* Ta2O5 [Pmmn], (010) surface, 6.5 Å film: PBE surface energy 0.71 J/m^2
* Li2HfO3 [C2/m], (100) surface, 18.7 Å film: rVV10 (remark: doubtful: it includes the strain energy of another functional's geometry) surface energy 0.80 J/m^2
* Cu2InScO4 (copper indium scandium oxide) [P-3m1, trigonal], (11-20) face, 4.9 Å thick layer: SevenNet-l3i5 (machine-learned potential) surface energy 0.91 J/m^2
* PtNiGe2 (platinum nickel germanide) [Pmc2_1, orthorhombic], (010) face, 6.0 Å thick layer: PBEsol surface energy 1.89 J/m^2
* Mg2AsI (11-20) surface [R3m, rhombohedral], 8.8 Å thick layer: LDA (remark: doubtful: it includes the strain energy of another functional's geometry) surface energy 0.33 J/m^2
* AgS (silver sulfide) [C2/c, monoclinic], (010) face, 4.2 Å thick layer: PET-MAD-S 1.6 (machine-learned potential) surface energy 0.78 J/m^2
* beta-Si3N4 (0001) surface, 7.3 Å thick layer: PBEsol surface energy 2.88 J/m^2; vs experiment: Si3N4 (phase not stated): mean surface energy = 1.8 J/m² (powder, clean, not oxidised)
* Ta-Al compound TaAl [R-3m, rhombohedral], (10-10) face, 6.7 Å thick layer: EAM (force field) surface energy 1.42 J/m^2
* CsCl-type MnV (110) surface, 4.0 Å thick layer: LDA (remark: doubtful) surface energy 3.40 J/m^2
* orthorhombic SnTi3 (001) surface, 9.4 Å thick layer: PBE (remark: doubtful: it includes the strain energy of another functional's geometry) surface energy 1.53 J/m^2
* Zn2CdSSe2 (11-20) surface [P3m1, trigonal], 6.0 Å thick layer: PBEsol surface energy 0.44 J/m^2
* BeGeAs2 [R3m], (11-20) surface, 5.7 Å film: LDA surface energy 0.96 J/m^2
* C54 TiSi2 [Fddd], (001) surface, 6.4 Å film: PBE surface energy 1.91 J/m^2
* rock-salt BiY (001) surface, 15.8 Å thick layer: PBE surface energy 0.47 J/m^2
* InAlS3 (indium aluminum sulfide) [P6_3/mmc, hexagonal], (10-10) face, 13.5 Å thick layer: PET-OMAD-S (machine-learned potential) surface energy 0.40 J/m^2
* YNbO4 (yttrium niobium oxide) [P2/c, monoclinic], (001) face, 5.3 Å thick layer: LDA (remark: doubtful: it includes the strain energy of another functional's geometry) surface energy 1.29 J/m^2